Computed values

According to DFT (r2SCAN), a neutral Ag antisite on the Sn site (AgSn) in Ag2 Ba1 Se4 Sn1 (space group I222, orthorhombic) (32-site supercell) has a mean outward shift of the defect site's first shell of neighbours of 0.042 Å and a largest shift of a host atom of 0.181 Å. According to PBE+D3(BJ), a neutral S antisite on the Se site (SSe) (site 1 of 4) in Nb1 S4 Se4 W3 (space group Pm, monoclinic) (24-site supercell) has a mean outward shift of the defect site's first shell of neighbours of -0.024 Å and a largest shift of a host atom of 0.034 Å.